Within HISS, the (11-20) face of trigonal IrNaS2 in P-3m1, #164 (7.3 Å slab) is found to have a theoretical band gap of 1.71 eV.
Within HSE06, TaNbSnO6 in Cm (remark: doubtful: two programs disagree under PBEsol) is found to have a theoretical band gap of 3.25 eV.